{"formula": "Zr2PdAu3", "sg": "P4mm", "xc": "WC", "N(E) within ~0.4 eV of E_F [states/eV per atom]": 0.435}
{"formula": "Sn3Pt2S10", "sg": "C2/m", "case": "sheet, 2 layers", "xc": "HISS", "ionization potential [eV]": 7.24}
{"formula": "Ga3Al2BAs6", "sg": "P1", "case": "Si substituting for Al (site 1 of 2), 1 in 4", "xc": "MACE-MPA-0+D3(BJ) (machine-learned potential)", "ΔE_sub [eV]": 0.77}
{"formula": "CaNi₄Sb₂", "sg": "P4₂/mnm, #136", "xc": "DFT-PBEsol", "elastic modulus C33 [GPa]": 206.4, "elastic modulus C44 [GPa]": 61.25, "Poisson's ratio from the Hill-averaged bulk and shear moduli": 0.332, "polycrystalline P-wave velocity [km s⁻¹]": 4.814, "aggregate shear-wave velocity V_S [km s⁻¹]": 2.412, "Debye temperature from elastic constants [K]": 320.3}
{"formula": "AlGa₅PAs₂Sb₃", "sg": "Cm, #8", "xc": "DFT-PBEsol", "alloy formation enthalpy from the Cm parent compounds Ga₆PAs₂Sb₃ and Al₆PAs₂Sb₃ [meV/atom]": 10.73}
{"formula": "PdZrAs₂ (100) surface", "sg": "P4/nmm, #129", "case": "3.9 Å thick film", "xc": "DFT-r2SCAN", "E_vac − E_F [eV]": 4.41}
{"formula": "Ag₄InBi", "sg": "F4̄3m, #216", "case": "Sn-on-In substitution (Sn(In)), 1 of 4 replaced", "xc": "DFT-r2SCAN", "remark": "doubtful", "ΔE_sub [eV]": 0.12}
{"formula": "TiFeP (101̄0) surface", "sg": "P6̄2m, #189", "case": "15.3 Å thick film", "xc": "PBEsol+DMFT", "largest persistent d-electron local moment in the paramagnet [μ_B]": 1.641, "largest instantaneous d-electron local moment [μ_B]": 2.228}
{"formula": "Sr₂Au₂Al (100) surface", "sg": "Fdd2, #43", "case": "8.1 Å thick film", "xc": "DFT-r2SCAN", "E_surf [J/m²]": 0.70}
{"formula": "Mg2CdSe3", "sg": "Cc", "case": "(010) surface, 6.3 Å film", "xc": "DFT-PBEsol", "EA [eV]": 3.73}
{"formula": "MoSi2-type Au₂Al", "case": "Pd-on-Al substitution (Pd(Al)), 1 of 9 replaced", "xc": "DFT-r2SCAN", "N(E) within ~0.4 eV of E_F [states/eV per atom]": 0.260}
{"formula": "Ru₃Ni₂Al₅", "sg": "P2/m, #10", "xc": "DFT-PBEsol", "ΔH_f [eV/atom]": -0.71}
{"formula": "Ta₂Nb₅", "case": "(0001)-oriented film, approximately 13 Å thick, {111} in cubic notation", "xc": "MS-B86bl", "N(E) within ~0.2 eV of E_F [states/eV per atom]": 1.200}
{"formula": "Eu₂O₂S", "sg": "P3̄m1, #164", "case": "neutral Cu at an interstitial site (Cuᵢ), 30-atom host supercell", "xc": "DFT-r2SCAN", "N(E) within ~0.4 eV of E_F [states/eV per atom]": 0.679, "DOS spin polarization near E_F [%]": 97.74, "net μ_spin per cell [μ_B]": 73, "largest local magnetic moment (spin contribution) [μ_B]": 6.143}
{"formula": "ordered MgGeP₀.₅As₁.₅", "sg": "P1, #1", "xc": "PET-OMAD-S (machine-learned potential)", "mean atomic volume [Å³/atom]": 23.9}
{"formula": "BaPdS₂", "sg": "Cmcm, #63", "case": "O-on-S substitution (O(S)), 1 of 16 replaced", "xc": "DFT-HSE06", "computed largest energy gap near the Fermi level [eV]": 1.464, "computed energy gap between occupied and unoccupied states [eV]": 1.464}
{"formula": "PtIn₂", "sg": "Fm3̄m, #225", "case": "Pd-on-In substitution (Pd(In)), 1 of 16 replaced", "xc": "DFT-PBEsol", "remark": "doubtful", "ΔE_sub [eV]": 0.56}
{"formula": "GeSe", "sg": "R3̄m, #166", "case": "two-dimensional (2D) nanosheet, 1-layer", "xc": "DFT-HSE06", "remark": "doubtful: it includes the strain energy of another functional's geometry", "ΔH_f [eV/atom]": -0.17}
{"formula": "Ba₂N (112̄0) surface", "sg": "R3̄m, #166", "case": "7.9 Å thick film", "xc": "DFT-PBEsol", "E_surf [J/m²]": 0.26}
{"formula": "Cr₂AgS₄ (001) surface", "sg": "C2/m, #12", "case": "10.5 Å thick film", "xc": "DFT-HSE06", "total magnetic moment per atom [μB/atom]": 0.43}
{"formula": "SnSi15", "sg": "P3m1", "case": "neutral Si vacancy (site 9 of 15), 64-atom cell, Si-rich", "xc": "DFT (LDA)", "remark": "doubtful: it includes the strain energy of another functional's geometry", "ΔE_f [eV]": 3.20}
{"formula": "CuPN2", "sg": "I-42d", "case": "Ru substituting for Cu, 10% Ru", "xc": "DFT-HSE06", "remark": "doubtful", "computed largest energy gap near the Fermi level [eV]": 1.184}
{"formula": "SrCuBiS₃", "sg": "Cmcm, #63", "case": "neutral missing Bi atom (v(Bi)), 36-atom cell, chemical potentials of the pure elements", "xc": "DFT-r2SCAN", "ΔE_f [eV]": 2.74}
{"formula": "Li₂S", "sg": "Pnma, #62", "case": "neutral missing Li atom (v(Li)) (3-fold site), Li-rich environment, 48 atoms per supercell", "xc": "DFT-HSE06", "remark": "doubtful: it includes the strain energy of another functional's geometry", "ΔE_f [eV]": 3.67}
{"formula": "ordered Si₀.₅Sn₀.₅ (100) surface", "sg": "Pnnm, #58", "case": "12.0-Å-thick slab passivated with hydrogen", "xc": "LAK", "EA [eV]": 3.36}
{"formula": "ordered Pd₂NiSi₂.₅Ge₁.₅", "sg": "Cm, #8", "xc": "DFT-HSE06", "remark": "doubtful: it includes the strain energy of another functional's geometry", "alloy formation enthalpy from the R3̄m parent compounds Pd₂NiGe₄ and Pd₂NiSi₄ [meV/atom]": 8.195}
{"formula": "Zr₈C₄O₃", "sg": "C2/m, #12", "case": "neutral H at an interstitial site (Hᵢ), 30-atom cell, chemical potentials of the pure elements", "xc": "SevenNet-0 (machine-learned potential)", "ΔE_f [eV]": -0.15}
{"formula": "MgCd₂Se₂Te (112̄0) surface", "sg": "P3m1, #156", "case": "4.4 Å thick film", "xc": "rMS-RPBEl", "EA [eV]": 3.13}
{"formula": "Ni₃Sn (100) surface", "sg": "I4/mmm, #139", "case": "7.5 Å thick film", "xc": "v2-sregTM", "E_vac − E_F [eV]": 4.72}
{"formula": "Y₃ScIr₄", "sg": "P4/mmm, #123", "xc": "DFT-PBEsol", "remark": "without LO-TO splitting", "highest phonon wavenumber at q = 0 (without LO–TO splitting) [cm-1]": 294}
{"formula": "PtAg₂ (101̄1) surface", "sg": "P3̄m1, #164", "case": "9.2 Å thick film", "xc": "DFT (LDA)", "remark": "doubtful", "N(E) within ~0.2 eV of E_F [states/eV per atom]": 0.424}
{"formula": "ordered TaW₀.₅Mo₁.₅N₂ (110) surface", "sg": "P4mm, #99", "case": "4.2 Å thick film", "xc": "DFT-r2SCAN", "E_vac − E_F [eV]": 3.44}